First-principles data

amorphous In-Ga-Zn-O (In:Ga:Zn = 2:3:1), O atom (neighbours Ga at 1.86 Å (which has 5 O), Ga at 1.87 Å (4 O), Ga at 1.93 Å (5 O)), defect-free, melt-quenched sample 4, broadened by 1 eV, energy scale aligned to the experimental peak of ZnO by LAK with a full core hole on r²SCAN geometries (remark: not checked against measurements; a learned potential made the glass) -> O K-edge σ_abs at peak 1 of 2 1.45 Mb, O K-edge XANES peak height (absolute cross section, 2nd of 2 peaks) 0.39 Mb
bare monoclinic ZrO2(001), Cl atom (bonded to 2 Zr of the surface) of reacted SiMe3Cl (split into C3H9Si (on O) and Cl (on Zr)), coverage 0.93 per nm² by r²SCAN on r²SCAN+rVV10 geometries (remark: the surface is metastable, as it has a lower form; other products may be lower) -> Cl Bader charge (ground state) -0.70 e, net Bader charge of the core-ionized chlorine atom, core-hole charge included 0.03 e, number of electrons gained by the adsorbate on core-hole formation from Bader analysis, which overestimates the charge transfer 0.23
amorphous In-Ga-Zn-O (In:Ga:Zn = 1:1:2), O vacancy with one H 3.6 Å away (charge 0; as H on metal; the missing O was bonded to 1 In, 1 Ga and 2 Zn; the metals nearest to the vacant site are In at 2.0 Å, In at 2.0 Å, Zn at 2.1 Å, Ga at 2.6 Å and Zn at 3.3 Å) by LAK on r²SCAN geometries (remark: not checked against measurements; a learned potential made the glass; it may ionize in a larger cell; this form is never the stable one in HSE06) -> root-mean-square width of the entire electron spin resonance spectrum arising from indium, gallium and hydrogen hyperfine interactions 247.0 mT, root-mean-square width of the entire electron spin resonance spectrum arising from indium, gallium and hydrogen hyperfine interactions (neglecting the nucleus that broadens it most) 140.2 mT, spin participation ratio (as a fraction of a cell of about 160 atoms) 0.079
IrCl3···(CH3)2NNH2 reactant complex on the gas-phase protonolysis pathway to Ir(CH3N(CH3)NH)Cl2 + HCl, 2S+1 = 3 by ωB97M-V//ωB97X-D3(BJ) (remark: not checked against measurements; strong spin-orbit coupling is left out) -> enthalpy relative to the separated reactants at 298 K -184.2 kJ mol⁻¹